Relaxed structures from a DFT study of the aqueous cleavage of the Ga-N bond of Ga(OH)2(H2O)-NHGa(OH)2(H2O) (a cluster model of GaN) by HF2⁻; 3 further explicit waters

They can include metastable forms and fragments. Learned potentials proposed many of the starting structures.

An intermediate (2 F, 2 Ga, 16 H, 1 N and 9 O atoms, charge -1, singlet), relaxed in B3LYP-D4 in a continuum of water:
30
pbc="F F F"
O 1.064 1.24 2.217
Ga 0.137 -0.197 1.538
O -1.71 0.206 1.339
O 0.098 -1.755 2.539
N 0.874 -0.534 -0.247
Ga 0.04 0.37 -1.778
O -1.317 -0.74 -2.362
O -2.662 -1.703 -0.214
O -0.348 2.136 -1.463
F -2.253 2.308 0.39
F 1.388 0.422 -3.044
O 3.509 1.352 -1.427
O -1.004 -3.619 0.91
O 1.763 2.88 0.124
H 0.655 1.616 3.011
H -1.967 1.193 0.904
H 0.978 -2.008 2.857
H 2.941 1.904 -0.838
H 0.855 -1.545 -0.417
H -1.894 -0.309 -3.011
H -2.16 -0.501 0.779
H -2.215 -1.398 -1.046
H -1.092 2.235 -0.818
H 1.866 -0.27 -0.242
H 2.883 1.007 -2.092
H -2.106 -2.449 0.116
H -0.541 -2.992 1.528
H -0.321 -3.906 0.285
H 0.991 2.704 -0.471
H 1.548 2.354 0.932

The products' complex (2 F, 2 Ga, 16 H, 1 N and 9 O atoms, charge -1, singlet), relaxed in B3LYP-D4 in a continuum of water:
30
pbc="F F F"
O 2.955 -1.239 -0.004
Ga 0.467 0.976 1.388
O -0.516 2.004 2.581
O 0.539 1.747 -0.285
N -0.583 -0.715 1.329
Ga -0.203 -1.146 -2.373
O 2.186 0.526 1.939
O 0.504 -2.103 -0.953
O -1.152 0.346 -1.899
F 1.189 -0.654 -3.482
F -1.261 -2.215 -3.404
O 2.786 0.867 -1.797
O -3.202 1.772 1.995
O -3.12 -0.063 -0.145
H 2.716 -0.671 0.77
H -0.227 2.928 2.586
H 1.359 1.507 -0.772
H 2.198 0.191 2.848
H -0.178 -1.362 0.627
H 2.093 -1.599 -0.325
H 0.469 -3.061 -1.095
H -2.438 0.047 -0.868
H -0.581 0.921 -1.324
H -0.596 -1.188 2.236
H 2.972 0.125 -1.172
H 2.288 0.429 -2.517
H -3.646 -0.84 -0.382
H -3.217 1.137 1.249
H -2.243 1.88 2.207
H -1.559 -0.545 1.041
